Calculated properties

Formula	Space group	Case	Theory	Remark	Result
clean TiN(100) surface	-	C atom (bonded to H and 2 C, and to Ti of the surface; C-C 1.36 to 1.48 Å, C-surface Ti 2.74 Å; one of 2 alike) of intact adsorbed pyridine, coverage 0.86 per nm²	RPBE ΔSCF on r²SCAN+rVV10 geometries	not checked against measurements	core-level C 1s binding-energy shift (relative to C bonded to H and 2 C in gaseous pyridine, 1.39 and 1.39 Å from its heavy neighbours, after adding the adsorbate-free surface's work function) -3.61 eV
amorphous InGaZnO₄ (a-InGaZnO₄)	-	O atom (of a hydroxyl; neighbours Ga at 1.86 Å (which has 4 O), Zn at 2.04 Å (4 O), Zn at 2.48 Å (5 O); H at 0.985 Å; 0.99 Å from the defect) at interstitial H (charge +1; as a hydroxyl; nearest metals Zn at 2.3 Å, Ga at 2.5 Å, Zn at 2.6 Å, Ga at 2.7 Å and Zn at 3.4 Å)	HSE06 ΔSCF on r²SCAN geometries	a learned potential made the glass; without the cell's charged background, about 0.2 eV higher per unit of positive charge	core-level O 1s binding-energy shift (relative to its element's mean in the defect-free film) 1.52 eV
In-substituted Al₀.₈₃Sc₀.₁₇N in the rocksalt structure (In cation-site fraction 2.08%)	-	stress-free, one quasi-random Al39Sc8InN48 cell	r²SCAN+rVV10	-	volume per cation site 17.78 Å³
substitution of NH₃ for H₂O in aqueous [Ru(NH₃)₅(H₂O)]²⁺ to form [Ru(NH₃)₆]²⁺	-	-	LC-ωPBE-D3(BJ)/SMD//B3LYP-D4 with no outer waters	the same calculation in ωB97M-V/SMD missed its lab check; the method's mean absolute error on like measurements is 8.8 log units	log10 of the binding constant at 25 °C 7.1
β-Ga₂O₃	#12	arsenic atom occupying a gallium lattice site, octahedral Ga site, neutral	HSE	-	on-site force constant of As (softest direction) 14.3 eV/Å²; on-site force constant of As (intermediate direction) 18.4 eV/Å²; on-site force constant of As (stiffest direction) 21.7 eV/Å²
the reaction Rh(acac)* + H* → Rh* + Hacac* on Rh(211)	-	Hacac: acetylacetone (enol), acac: acetylacetonate	rev-vdW-DF2	this method missed its lab check; the saddle is only one stage's, and another may be higher; DFT didn't follow the whole path	activation barrier from the separately adsorbed reactants 1.02 eV
ZnCl₂-adsorbed hydroxylated wurtzite ZnO(0001) slab with 5.6 bridging OH/nm²	-	coverage 0.92 per nm², intact	r²SCAN+rVV10	not checked against measurements; the slab has an unscreened polarization field; a bond of the surface opens	adsorption energy (negative if bound) -2.82 eV
clean Ru(0001) surface	-	reaction Ru(tmm)(CO)3 → Ru(tmm)(CO)2* + CO* (Ru(tmm)(CO)3 = tricarbonyl(trimethylenemethane)ruthenium) at a full inhibitor layer of methanethiol (bound by MeSH → CH3S* + ½ H2; 6.3 per nm²), 1.57 nm² cell	rev-vdW-DF2//r²SCAN+rVV10	not checked against measurements; a spectator ligand has slipped on or left its metal; the inhibitors move aside, over an unknown barrier	reaction energy (from the separated reactants to the adsorbed products) 0.46 eV
ZrO₂, tetragonal, S.G. P42/nmc, 6.25% of cation sites occupied by Si	-	clamped to the polar phase's (001) plane at 0% biaxial strain, in its own lowest orientation, one quasi-random Zr30Si2O64 cell	DFT-LDA	the same calculation in r2SCAN+rVV10 missed its lab check; the tetragonal cell is distorted, and is tetragonal only on average	energy relative to the monoclinic film -28.3 meV per formula unit
TiN(111), with a full layer of NH in the places of the next N versus amorphous HfO2 with 6.7 OH per nm²	-	initial uptake of tetrakis(dimethylamido)hafnium after the inhibitor (dimethylamino)trimethylsilane (100 Pa; a layer with a one-molecule gap in each cell wherever it stays), precursor at 10 Pa	transition-state theory on optB88-vdW//r²SCAN+rVV10 (no better than guessing on published processes)	r2SCAN+rVV10 missed its lab check on sticking probabilities; first steps on ideal surfaces, not a film's selectivity; one patch of a glass that a learned potential made; this approach missed its lab check on selectivity; uptake on HfO2 is rough	log10 of the uptake rate on NH-covered TiN over that on HfO2 (150 °C) -6.5; log10 of the uptake rate on NH-covered TiN over that on HfO2 (250 °C) -6.8
Si	-	arsenic in an interstitial position, charge +1	HSE	from a small supercell, whose images affect the defect strongly	distance from As to Si (the 5th nearest Si) 2.96 Å; stretching force constant between As and Si (the 5th nearest Si) 1.1 eV/Å²; distance from As to Si (the 6th to 7th nearest Si) 3.09 Å; stretching force constant between As and Si (the 6th to 7th nearest Si) 1.0 eV/Å²
the gas-phase dissociative ionization e⁻ + AsH(tBu) → AsH⁺ + tBu + 2 e⁻	-	-	CCSD(T)//ωB97X-D3(BJ)	not checked against measurements	thermochemical threshold energy at 0 K 11.76 eV